DFT results

With HSE06 on r2SCAN+rVV10 geometries, we obtain for a free-standing (100) film of 8 cation layers cut from polar orthorhombic (Pca21) HfO2 (polar axis c, in-plane lattice relaxed, with areas as cut, bare) (remark: this method missed its lab check; the k-mesh can miss a band edge) an ionisation potential from the bulk valence band maximum averaged over the two faces of 9.03 eV.

With r2SCAN ΔSCF on r2SCAN+rVV10 geometries, we obtain for an O atom (in COS; bonded to C) of reacted COS (inserted into a surface Si-Si bond) on silicon (100) surface in the 2×1 reconstruction with one hydrogen atom bonded to each dimer atom (adsorbed at a surface density of 0.85 × 10¹⁴ per cm²) (remark: its lab check passed, but had no case like this; other products may be lower; less sure, as electrons probably drifted into a level that the hole pulls down) an O 1s core-electron binding energy (CEBE) from the adsorbate-free substrate's vacuum level on a scale anchored to one measured line of 535.74 eV.

Calculations on AlCl₃(ads) → AlCl₂(ads) + Cl(ads) on the Cu(111) surface with rev-vdW-DF2 (remark: this method puts whole depositions too far uphill) yield an energy of reaction with all species adsorbed separately of 0.14 eV.

With r2SCAN with semicore states, we obtain for an O atom (bonded to 1 In, 1 Ga and 1 Zn at 1.82 to 2.08 Å) in a-InGaZnO (In:Ga:Zn = 3:1:2) (melt-quench model no. 3, without defects) (remark: such values missed their lab check; a learned potential made the glass) an electric quadrupole coupling constant C_Q of the O-17 nucleus of 4.87 MHz.

With rev-vdW-DF2, we obtain for the Al-terminated Al₃Ti(110) slab with one N atom substituted for Al in its uppermost atomic plane (N displaced from the lattice site after relaxation) (remark: this method missed its lab check on pure metals) a ΔE_sub (N from NH₃(g) − 3/2 H₂(g), Al to Al(s)) of 1.10 eV and a ΔE_seg (this site minus the equivalent site at 5.4 Å depth) of -0.20 eV.

With ωB97M-V//ωB97X-D3(BJ), we obtain for the gas-phase dissociation InH(OMe)2⁺ (rearranged) → InH(OMe) + OCH3⁺ (rearranged) (remark: not checked against measurements) a 0 K dissociation energy of 2.03 eV.

With LDA, we obtain for the polar o-phase of HfO₂ (space group Pca2_1) doped with Ta at 12.5% of cation sites and charge-balanced by vacancies on 3.12% of cation sites (at zero stress, single quasirandom Hf₂₇Ta₄O₆₄ supercell without domain walls, tensor axes: 1 long axis, 3 along P (P = 0 in fluorite)) (remark: not checked against measurements) a d33 of -3.1 pm/V, a d31 of -1.7 pm/V, a d32 of -2.7 pm/V, a d15 of -1.2 pm/V, a d24 of 6.4 pm/V and a clamped-film piezoelectric coefficient d33,f along c of -4.62 pm/V.

Calculations on one Cl2 molecule in a-SiOCN (11 at.% H, Si₄₀O₄₀N₁₈C₁₀H₁₄ supercell) with transition-state theory on rev-vdW-DF2 on r2SCAN+rVV10 geometries (remark: not checked against measurements; the glass is a bond-switching model; may hold only below about 10^4 Pa; for the intact gas, which may also react with the glass; may be too low, as a cell with no path isn't counted; uncertain by an order of magnitude or more; a real film may be far more permeable) yield a 2-cell median of log₁₀ permeability at 25 °C in the dilute limit, with permeability in mol·m/(m²·s·Pa) of -26.3.

With DD-RSH-CAM, we obtain for a B substitutional on Te (BTe) in alpha-Sb₂Te₃ (6c Wyckoff site, 3 Sb neighbors, mean distance 3.00 Å) (remark: this charge state isn't settled) a nearest-neighbour B–Te distance, charge state +1 of 2.27 angstrom and a B off-site displacement, q = +1 of 2.06 angstrom.

Calculations on gaseous FeCpMe(CO) (name: carbonyl(cyclopentadienyl)(methyl)iron) with PBE0-D3(BJ)//ωB97X-D3(BJ) (remark: the singlet is spin-contaminated, so the true gap is probably about twice this) yield an electronic energy difference (singlet minus triplet) of 0.41 eV.

Calculations on an ordered alloy with Ga on 1 of 4 Al sites in AlN [P63mc] (wurtzite structure, neutral Al3GaN4 cell of symmetry P3m1, Ga fills whole (0001) planes, in shear on (10-10) along [-12-10], other stresses relaxed) with RPBE yield a true (Cauchy) shear stress when sheared by 1.4% of 1.63 GPa, a true (Cauchy) shear stress when sheared by 3.5% of 4.04 GPa, a true (Cauchy) shear stress when sheared by 7% of 7.87 GPa, a true (Cauchy) shear stress when sheared by 10.5% of 11.3 GPa, a true (Cauchy) shear stress when sheared by 14% of 14.2 GPa and a true (Cauchy) shear stress when sheared by 17.5% of 16.4 GPa.

With r2SCAN, we obtain for an O vacancy with 2 N in place of 2 O beside it near the interface of amorphous Al2O3 on amorphous InGa3Zn2O8 (0.3 Å into the amorphous InGa3Zn2O8 from interface 1) (remark: one site in one model; one charge is only metastable; the same calculation in HSE06 missed its lab check) a Fermi level above the amorphous InGa₃Zn₂O₈ VBM at which charge states 0 and -1 have equal formation energy of 2.79 eV, a Fermi level above the amorphous InGa₃Zn₂O₈ VBM at which charge states 0 and -2 have equal formation energy of 2.53 eV and a Fermi level above the amorphous InGa₃Zn₂O₈ VBM at which charge states -1 and -2 have equal formation energy of 2.26 eV.

Calculations on GaN with dual cation substitution by Mg (25%) and Hf (25%) in the layered-hexagonal (h-BN-type) phase, layers held planar (zero pressure, one Ga₂₄Mg₁₂Hf₁₂N₄₈ SQS) with LDA (remark: not checked against measurements) yield a lattice constant a of 3.472 angstrom and a lattice constant c of 4.477 angstrom.

Calculations on Si–N hydrolysis at Si(NH₂)₂-NH in cyclic Si(NH₂)₂NH(SiH₂NH) (silicon nitride cluster model, aq, H₃PO₄-assisted) (associative pathway, 3 additional explicit waters, etchant concentration 1 mol/L) with LC-ωPBE-D3(BJ)/SMD//B3LYP-D4 (remark: this method missed its lab check) yield a ΔG(INT3, adduct) vs. separated reactants at 25 °C of -74.9 kJ/mol, a Gibbs energy of the fourth transition state relative to the separated reactants (Si-O forms and H transfer, 25 °C) of -43.5 kJ/mol, a ΔG for forming the fourth intermediate, an adduct, from the isolated reactants at 25 °C of -118.4 kJ/mol, a free energy of TS5 (Si-O bond breaking) at 25 °C with respect to the separated reactants of -32.1 kJ/mol, a Gibbs free energy at 25 °C of adduct intermediate Int5 referenced to the infinitely separated reactants of -87.2 kJ/mol and a free energy of the sixth transition state (Si-N bond breaking) relative to the isolated reactants at 25 °C of -74.2 kJ/mol.

With transition-state theory on ωB97M(2)//PBE0-D3(BJ), we obtain for the gas-phase reaction GaMe2(OiPr) → GaHMe2 + Me2CO (remark: not checked against measurements; the saddle lies below the separated products) a decadic logarithm of k∞ in s⁻¹ at a temperature of 200 °C of -1.0, a decadic logarithm of k∞ in s⁻¹ at a temperature of 300 °C of 1.5 and a decadic logarithm of k∞ in s⁻¹ at a temperature of 400 °C of 3.2.

Calculations on a C atom (bonded to 3 H and C) of intact adsorbed MeCHO on TiN(100) (clean surface) (adsorbed at a surface density of 0.86 × 10¹⁴ per cm²) with RPBE ΔSCF on r2SCAN+rVV10 geometries (remark: not checked against measurements; the hole is probably overscreened in this small cell) yield a core-level C 1s binding-energy shift (relative to C bonded to 3 H and C in gaseous MeCHO, after adding the adsorbate-free surface's work function) of -3.82 eV.

With rev-vdW-DF2, we obtain for the splitting of surface-bound SiIOC(CH₃)(CHC(CH₃)(O)) into surface-bound acac and SiI fragments on the NiSi₂(111) slab terminated by silicon (acac: acetylacetonate) (remark: not checked against measurements) an energy of reaction with all species adsorbed separately of 0.59 eV.

Calculations on P on O's site in ZnInGaO4 [R3m] (ordered model, (3 Ga + 1 Zn)-coordinated O site, charge +1, P relaxed off the site) with HSE06 (remark: its small supercell probably lowers the symmetry) yield a smallest eigenvalue of the on-site force-constant matrix of P of 16.0 eV/Å², an intermediate principal on-site spring constant k_mid of phosphorus of 28.6 eV/Å² and an on-site IFC of P (stiffest axis) of 30.8 eV/Å².

Calculations on the polar o-phase of ZrO₂ (space group Pca2_1) doped with V at 12.5% of cation sites and charge-balanced by vacancies on 3.12% of cation sites (zero stress, one Zr₂₇V₄O₆₄ SQS supercell, coherent switching path through the t-phase) with LDA (remark: not checked against measurements; the tetragonal structure is distorted) yield an energy barrier to polarisation reversal, ΔE_b of 76.5 meV per formula unit, an E_reversed − E_initial (dopants fixed in place) of 45.3 meV per formula unit and a spontaneous polarisation along c, taken as half the switched charge of 44.4 μC cm⁻².

With r2SCAN, we obtain for a Zn atom (bonded to 4 O; 2.52 Å from the defect) at interstitial H (charge +1; as a hydroxyl; nearest metals Zn at 2.5 Å, Zn at 2.5 Å, Zn at 2.5 Å, Zn at 2.6 Å and Zn at 2.7 Å) in amorphous In-Zn oxide (In:Zn = 1:5) (remark: such values missed their lab check; a learned potential made the glass) a ⁶⁷Zn NQCC (C_Q) of 10.7 MHz and an EFG asymmetry parameter η of 0.47.

With ωB97M-V/SMD//B3LYP-D4, we obtain for the aqueous cleavage of the In-O bond of In(OH)2(H2O)-OIn(OH)2(H2O) (a cluster model of In2O3) by HCl (3 further explicit waters, etchant at 1 mol/L, its parts already together, an alternative to the lowest path found, a path on which the metal first binds the new group) (remark: this method missed its lab check; the metal has fewer neighbors than in many solids, so may react far more easily than its film; the metal may hold too few waters; ωB97M-V's barriers on metals are below measured ones; forms with a further bridge, which can be much lower, were left out) an overall free-energy barrier ΔG‡ (25 °C, largest climb from the reactants or any earlier minimum) of 45.6 kJ/mol.

With HSE06 (relaxed in HSE06), we obtain for F on O's site in amorphous In2O3 (at an O site originally bonded to In at 2.06 Å, In at 2.13 Å, In at 2.21 Å, In at 2.44 Å) (remark: a learned potential made the glass; not checked against measurements; one site in one model; the ion has left its site, so it's more like an interstitial near a neutral vacancy; includes a lasting rearrangement of the glass) a transition level ε(+1/-1) measured down from the CBM of -1.32 eV.

Calculations on a gain peak (mostly the antisymmetric C-H stretch of CH3 bonded to C) in the infrared difference spectrum (after less before, reacting groups only, field normal to the surface, 20 cm-1 line width) of the step O-H* + Hf(NEtMe)4 → O-Hf(NEtMe)3* + HNEtMe on α-cristobalite SiO₂(101) with a single-silanol density of 4.9 nm⁻² (cell covering 1.6 square nanometres) with r2SCAN+rVV10 (remark: not checked against measurements; the product may have lower forms) yield a gain in integrated IR intensity per cell, taken as that of one line of matching height of 43 km/mol.

With rev-vdW-DF2, we obtain for Y_S defect in a free-standing 2H-MoS₂ monolayer a stable charge state at midgap Fermi level of 0.00 e.